Calculated properties

Crystal, Space group, System, Method, Remark, Result
Si(100)-(2×1):F with F–Si–Si–F dimers, -, "N atom (in C6H18N3Sn; bonded to 2 C and Sn; one of 3 alike) of reacted Sn(NMe2)4 (split into C6H18FN3Sn (with F from the slab, with no bond to the surface) and C2H6N (on Si)), coverage 0.85 per nm²", r2SCAN+rVV10, other products may be lower, bond length N-C 1.45 Å; bond length N-Sn 2.02 Å; height above the adsorbate-free surface's top heavy atom 2.6 Å
amorphous In-Ga oxide (In:Ga = 2:1), -, "In atom (bonded to 6 O; 3.71 Å from the defect) at interstitial H (charge -1; as H on metal; nearest metals In at 1.9 Å, In at 1.9 Å, Ga at 2.3 Å, In at 3.2 Å and Ga at 3.3 Å)", LAK on r2SCAN geometries, "such values missed their lab check, which had only other elements; a learned potential made the glass; usually not the lowest form at this charge", quadrupole coupling C_Q of ¹¹⁵In -74 MHz
hydroxylated alpha-Al₂O₃ (0001) carrying 15.3 × 10¹⁴ bridging OH/cm², -, "band of the Hf-O stretch of O bonded to two Al and Hf (mixed with the Al-O stretch of O bonded to two Al and Hf; one mode per cell) at the reacting site before the step O-H* + O-HfCl3* → (O)2HfCl2* + HCl (earlier: HfCl4 binds at O-H and loses Cl as HCl), 1.4 nm² cell", r2SCAN+rVV10, not checked against measurements, "infrared intensity (per cell, field normal to the surface) 95 km/mol"
amorphous Ga-Zn oxide (Ga:Zn = 5:1), -, "O vacancy holding one H (charge 0; as H on metal; the missing O was bonded to 2 Ga and 2 Zn; nearest metals Zn at 1.8 Å, Ga at 1.9 Å, Ga at 2.0 Å, Zn at 2.2 Å and Ga at 3.3 Å)", DFT-HSE06, not checked against measurements; a learned potential made the glass; it may ionize in a larger cell, energy relative to the mean of the two neighbouring charge states (positive if this form is never stable) 0.56 eV
reaction of adsorbed RhF₆ with adsorbed Al to give adsorbed RhF₅ and adsorbed AlF on Rh(111) pre-covered with 11.9 Al atoms per nm², -, 1.01 nm² cell, rev-vdW-DF2, "this method missed its lab check on clean surfaces' barriers; it may split as it lands; the surface itself rearranges; the layer rearranges into a higher form than its reference, and a lower one may exist; the search may have missed a lower arrangement of the layer; the saddle is mainly another motion than the bond's breaking; further bonds break past the saddle", activation barrier from the separately adsorbed reactants 0.33 eV
hydroxylated m-HfO₂(-111) (2.3 terminal OH and 2.3 μ-OH per nm²), -, "band of the antisymmetric Hf-O stretch of OH bonded to two Hf (one mode per cell) at the reacting site after the step O-H* + HfI4 → O-HfI3* + HI, 1.3 nm² cell", DFT-PBEsol, the product may have lower forms, mean length of the stretching bonds 2.095 Å
Mn_3 on clean GaAs(110), -, "lowest form found, unreacted with the surface", DFT-PBEsol, the same calculation in r2SCAN+rVV10 missed its lab check; an atom lies within the surface; rests on an intact structure that is metastable against reacting with the surface, binding energy per atom against isolated adatoms (positive if bound) 0.36 eV; binding energy per atom against free atoms (positive if bound) 2.96 eV
rutile germanium(IV) oxide, "P4₂/mnm, No. 136", "Ru-on-Ge substitution (RuGe), charge +1, spin 3/2, about D2h symmetry, nucleus: Ru with 6 O at 1.91 to 1.94 Å, part of the defect and with the most spin", DFT-HSE06, "transition-metal guests' couplings missed their lab check; the orbital term is left out, and may be large", principal ¹⁰¹Ru hyperfine value (smallest in size) 60.7 MHz; principal ¹⁰¹Ru hyperfine value (middle in size) 65.9 MHz; principal ¹⁰¹Ru hyperfine value (largest in size) 66.8 MHz; core-polarization part of the isotropic ¹⁰¹Ru hyperfine coupling 20.6 MHz
"thermal ALD of CuAl on Al/Cu-terminated η2-CuAl(001) (axes b < c < a) from [Cu(Me-amd)]2, then Al(CH3)3", -, "doses: 10 Pa for 2 s then 100 Pa for 10 s, with 5 s purges, Me-amd: N,N'-dimethylacetamidinate", a mean-field microkinetic model on RPBE//rev-vdW-DF2 (worse than guessing on published processes), "this model missed its lab check; growth from the precursor alone may be false; the precursor already loosens a ligand as it lands; the model has no sink for the precursor's carbon, so any that stays limits growth; saturation is unsure, as dense layers rebuild the surface; unlimited, CVD-like growth from an endless supply of gas, with solid C favoured", net Al growth per cycle (400 °C) 160 atoms/nm²; net Cu growth per cycle (400 °C) 210 atoms/nm²
H2O-mediated scission of the Si-N bond in Si(NH₂)₂-NH of the Si(NH₂)₂NH(SiH₂NH)₃ ring (Si3N4 cluster model) in aqueous solution, -, "3 further explicit waters, in pure water, associative path", PBE0-D3(BJ)/SMD//B3LYP-D4, this method missed its lab check, "Gibbs energy of the reactant complex relative to the separated reactants (25 °C) 5.2 kJ/mol; Gibbs energy of the first transition state relative to the separated reactants (Si-O forms, 25 °C) 76.9 kJ/mol; Gibbs energy of the first intermediate relative to the separated reactants (adduct, 25 °C) -6.7 kJ/mol; Gibbs energy of the second transition state relative to the separated reactants (H transfer, 25 °C) 39.6 kJ/mol; Gibbs energy of the second intermediate relative to the separated reactants (adduct, 25 °C) 37.7 kJ/mol; Gibbs energy of the third intermediate relative to the separated reactants (adduct, 25 °C) 20.1 kJ/mol"
amorphous 10:1:1 indium-gallium-zinc oxide, -, "O atom (bonded to 2 In and 1 Ga; 3.11 Å from the defect) at an O vacancy holding one H (charge +1; as H on metal; the missing O was bonded to 3 In and 1 Ga; nearest metals Ga at 1.8 Å, In at 2.2 Å, In at 2.5 Å, In at 2.8 Å and In at 3.6 Å)", DFT-r2SCAN, such values missed their lab check; a learned potential made the glass; the structure isn't a minimum in HSE06, quadrupole coupling C_Q of ¹⁷O 4.75 MHz; field-gradient asymmetry η 0.05
"amorphous Si2N2O with 1.7 NH2, 3.4 OH and 3.4 NH per nm²", -, "etch step (*N)(*O)2SiF + H2O(g) → (*O)2SiF(OH) + *NH (H2O breaking the Si-N back bond), at the Si that starts bonded to F at 1.59, O at 1.62, O at 1.62 and N at 1.70 Å, whose 1.70 Å bond breaks, 1.18 nm² cell", r2SCAN+rVV10, "one patch of a glass that a learned potential made; one site of one small amorphous model; the surface is metastable, as it has a lower form", "highest occupied level of the slab (before the step, relative to vacuum) -6.01 eV; lowest unoccupied level of the slab (before the step, relative to vacuum) -1.52 eV"
pristine (101) facet of anatase TiO₂, -, "surface Ti atom (bonded to 5 O and H; 0.8 Å below the adsorbate-free surface's top heavy atom) beside intact adsorbed SiH3(NiPr2), coverage 0.86 per nm²", HSE06 ΔSCF on r2SCAN+rVV10 geometries, "its lab check passed, but had no case like this; its calibration, in a metal, may not carry over; less sure, as electrons probably drifted into a level that the hole pulls down; less sure for a transition metal in a compound", "core-level Ti 2p3/2 binding energy (from the vacuum level of the adsorbate-free surface, calibrated to one measured line) 463.47 eV"
Co(iPr-amd)2 adsorbed on Co/Si-terminated CoSi(100) precovered with 20.5 Co per nm², -, "1.56 nm² cell, iPr-amd: N,N'-diisopropylacetamidinate", rev-vdW-DF2, "this method missed its lab check on clean surfaces; close to its periodic image, so may depend on the cell's size", change in adsorption energy from the clean surface (positive if weaker) -0.62 eV
"short-circuited Rh/o-Hf₀.₅Zr₀.₅O₂/Rh heterostructure (polar Pca2_1 phase, all layers (111)-oriented)", -, "6 cation planes thick, ordered alloy, fcc Rh strained to fit the film, abrupt single-domain model, polarization counted from cubic fluorite, with 1 O removed for each outermost cation at its top interface, polarized away from the top interface", LDA on r2SCAN+rVV10 geometries, not checked against measurements, out-of-plane electric field in the film (negative if it opposes the polarization) 2.7 MV/cm
Cl substituting for Si at the coincidence interface of B20 CoSi(001) with TiN(001), -, "one solute atom per 0.77 nm², matched at 4:9 surface cells, rotated by 0°, TiN strained by -2.4% and -2.4%", DFT-r2SCAN, "not checked against measurements; an idealized interface, with no sites tried inside the TiN; r2SCAN probably overstates its magnetism; the host has moments that may be an artifact; the interface was relaxed in a higher electronic state", free-surface segregation energy from a substitutional site in bulk CoSi (negative if bound) (solute on the CoSi fracture surface) -5.31 eV